DFT results

crystal; symmetry; system; method; remark; result
triclinic ordered Ga0.7Al0.3; #2; -; r²SCAN; -; N(E) within ~0.4 eV of EF 0.358 states/eV per atom
tetragonal Ca3ScAu4; #123; zinc substitutional on gold (ZnAu) (14-fold site), on 1 of 16 sublattice sites; HSE06; doubtful; N(E) within ~0.4 eV of EF 0.507 states/eV per atom
cubic PdAl; #198; magnesium substitutional on palladium (MgPd), x_Mg = 6.25%; PBEsol; -; N(E) within ~0.4 eV of EF 0.181 states/eV per atom
monoclinic HfMoSn2Se8; #12; -; optB88-vdW; -; "N(E) within ~0.4 eV of EF 0.454 states/eV per atom; spin polarization near EF 24.97 %; highest spin moment of any atom 1.084 Bohr magnetons"
tetragonal Ta2Mo; #139; -; rev-vdW-DF2; -; N(E) within ~0.4 eV of EF 0.922 states/eV per atom
HfMoO4; Cmmm; neutral Mo vacancy, 24-atom cell; LDA; -; "N(E) within ~0.4 eV of EF 0.258 states/eV per atom; spin polarization near EF 50.31 %; total spin magnetic moment of the cell 2.032 Bohr magnetons; highest spin moment of any atom 1.400 Bohr magnetons"
orthorhombic InBi (indium monobismuthide); #64; -; r²SCAN; -; N(E) within ~0.4 eV of EF 0.541 states/eV per atom
anticotunnite dimagnesium silicide; -; -; rev-vdW-DF2; -; N(E) within ~0.4 eV of EF 0.202 states/eV per atom
tetragonal SrAuP; #119; neutral oxygen in an interstitial position (O_i), cell size N_atoms = 30; HSE06; -; N(E) within ~0.4 eV of EF 0.078 states/eV per atom
B8 aluminium phosphide; -; -; LDA; doubtful; N(E) within ~0.4 eV of EF 0.207 states/eV per atom
tetragonal V3Al; #123; chromium substitutional on vanadium (Cr_V) (9-fold site), on 1 of 24 sublattice sites; MS-B86bl; -; N(E) within ~0.4 eV of EF 0.871 states/eV per atom
CrRhPtPd; Pm; neutral Rh-on-Cr antisite, 32-atom cell; r²SCAN; -; "N(E) within ~0.4 eV of EF 0.854 states/eV per atom; spin polarization near EF 10.02 %; total spin magnetic moment of the cell 0.920 Bohr magnetons; highest spin moment of any atom 2.780 Bohr magnetons"
triclinic Hf4NbMoC5N; #1; -; r²SCAN+SOC; -; N(E) within ~0.4 eV of EF 0.374 states/eV per atom
monoclinic TaTi7Ru6Cu2; #8; near configuration; HSE06; -; N(E) within ~0.4 eV of EF 0.361 states/eV per atom
tetragonal ordered Ba1.5Ca0.5Mg; #123; neutral magnesium vacancy defect (VMg), cell size N_atoms = 24; PBEsol; -; N(E) within ~0.4 eV of EF 1.250 states/eV per atom
monoclinic Ti4GaGe7; #5; -; HISS; -; N(E) within ~0.4 eV of EF 0.211 states/eV per atom
triclinic Sr3In7Ga4; #2; neutral strontium on the indium site (SrIn) (5-fold site), cell size N_atoms = 28; HSE06; -; N(E) within ~0.4 eV of EF 0.311 states/eV per atom
trigonal Au4Ga3Sb3; #156; -; PBEsol; -; N(E) within ~0.4 eV of EF 0.355 states/eV per atom
monoclinic Ba6In2O; #14; neutral nitrogen in an interstitial position (N_i), cell size N_atoms = 36; LDA; -; N(E) within ~0.4 eV of EF 0.893 states/eV per atom
D019 Ti3Sn; -; gold substitutional on tin (AuSn), on 1 of 6 sublattice sites; HSE06; -; N(E) within ~0.4 eV of EF 0.666 states/eV per atom
orthorhombic Zr2Zn3Al3; #47; -; HISS; -; N(E) within ~0.4 eV of EF 0.233 states/eV per atom
orthorhombic ZrZnInAl; #47; silver substitutional on indium (AgIn), on 1 of 8 sublattice sites; WC; -; N(E) within ~0.4 eV of EF 0.289 states/eV per atom
trigonal SrCu2SnSb2; #164; germanium substitutional on antimony (GeSb), on 1 of 8 sublattice sites; HSE06; -; N(E) within ~0.4 eV of EF 0.194 states/eV per atom
monoclinic Ni3Cu2Al; #12; -; r²SCAN; -; N(E) within ~0.4 eV of EF 0.445 states/eV per atom